formula; space group; system; functional; remark; result; experimental value
diamond-cubic Ge; Fd-3m; C substituting for Ge, 1 in 32; DFT (r2SCAN); doubtful: it includes the strain energy of another functional's geometry; ΔE_sub 2.20 eV; -
CdHgZnS3; P3m1; neutral Cd vacancy (site 2 of 2), 36-atom cell; BLYP; doubtful: the moment doesn't fit the electron count, so bands are partly filled on this k-mesh; "total magnetic moment per cell 1.366 μ_B; largest local spin magnetic moment μ_spin 0.170 μ_B"; -
CrFeS2; P-3m1; -; RPBE; doubtful: the average over energy may be far from the value at the Fermi level itself, and can even change the other way; DOS spin polarization near EF -75.07 %; -
beta-TiCl3; P6_3/mcm; Zr substituting for Ti, 25% Zr; rev-vdW-DF2; -; "a 6.209 angstrom; lattice parameter c 5.748 angstrom; average distance from the dopant site to its 6 nearest neighbors 2.507 angstrom; volume change per atom 3.055 %"; -
CuSnO2; -; Ag substituting for Cu in a sheet, 11.1% Ag; DFT (PBE); doubtful; density of states within about 0.4 eV of the Fermi energy 0.341 states/eV per atom; -
ordered In0.75Al0.25Se; I-42m; -; DFT (PBEsol); -; "a 7.943 angstrom; lattice parameter c 6.492 angstrom; ρ 5.574 g/cc; average distance from each atom to its closest neighbor 2.655 angstrom; average distance from Al to its 4 nearest neighbors 2.427 angstrom"; -
Al2CS; R3m; -; DFT (PBE); -; static dielectric constant ε0 11.2; -
MgO; Fm-3m; (001) surface, 12.6 Å film; hybrid DFT (HSE06); -; calculated minimum direct band gap 4.983 eV; bulk MgO (Fm-3m): band gap 7.8 eV (direct)
ScIn3O6; R3; -; DFT (r2SCAN); -; "a 5.472 angstrom; lattice parameter c 14.55 angstrom"; -
hcp Hf; P63/mmc; (10-10) surface, 11.0 Å film; DFT (PBEsol); -; calculated electronic band gap 0.00 eV; bulk Hf (hcp, P63/mmc): band gap 0 eV (a metal, no gap)
(11-20)-oriented ordered FeSe0.5Te0.5 surface; P-6m2; 4.0 Å film; DFT (LDA); -; "density of states within about 0.2 eV of the Fermi energy 1.643 states/eV per atom; DOS spin polarization near EF -34.44 %; largest local spin magnetic moment μ_spin 3.235 μ_B"; -
ordered Sc0.5In0.5N; R-3m; -; DFT (LDA); -; directional harmonic mean hole mass ⟨1/mh*⟩⁻¹ 0.407 m0; -